NiS2, film, in (100) orientation,, slab thickness of about 9 Å by PBEsol+DMFT => computed band gap 0.0 eV